HSE06 ΔSCF on r2SCAN geometries gives the metal atom (of those within 4 Å) whose 1s level changes most at an O vacancy (charge +2) in amorphous In-Ga-Zn oxide (In:Ga:Zn = 3:2:1) (remark: not checked against measurements; a learned potential made the glass; some sites aren't minima in HSE06; some sites include a lasting rearrangement of the glass) an In 3d binding energy shift scatter (1σ, 18 sites where the selected atom is In) of 0.19 eV. HSE06 ΔSCF on r2SCAN geometries gives the nearest metal to an H on metal at interstitial H (charge -1) in amorphous indium gallium oxide with an atomic In:Ga ratio of 3:1 (remark: not checked against measurements; a learned potential made the glass; some sites may ionize in a larger cell; some sites aren't minima in HSE06; some sites include a lasting rearrangement of the glass; most sites probably have a lower form) an In 3d binding energy shift scatter (1σ, 26 sites where the selected atom is In) of 0.26 eV. r2SCAN ΔSCF predicts that a metal with a share of the trapped electrons at an O vacancy holding one H (charge -1; with two electrons trapped on metals) in amorphous indium zinc oxide with an atomic In:Zn ratio of 1:2 (remark: not checked against measurements; a learned potential made the glass; most sites may ionize in a larger cell; some sites include a lasting rearrangement of the glass; most sites are probably less stable than at charge +1) has an In 3d binding energy shift scatter (1σ, 21 sites where the selected atom is In) of 0.23 eV and a Zn 2p binding energy shift scatter (1σ, 19 sites where the selected atom is Zn) of 0.29 eV. HSE06 ΔSCF on r2SCAN geometries predicts that the nearest metal to an H on metal at an O vacancy holding one H (charge -1; with two electrons trapped on metals) in amorphous multicomponent oxide with In, Ga and Zn cations in a mole ratio of 5:1:3 (remark: not checked against measurements; a learned potential made the glass; most sites may ionize in a larger cell; most sites are probably less stable than at charge +1) has an In 3d binding energy shift scatter (1σ, 5 sites where the selected atom is In) of 0.25 eV and a Zn 2p binding energy shift scatter (1σ, 10 sites where the selected atom is Zn) of 0.43 eV.